Calculated properties

DFT (PBEsol) run on SnPbGeSiO8 (space group P2) finished: formation enthalpy = -1.66 eV/atom
PBE+D3(BJ) run on Ag6Cl5I (space group No. 65) (remark: doubtful: it includes the strain energy of another functional's geometry) finished: formation enthalpy = -0.45 eV/atom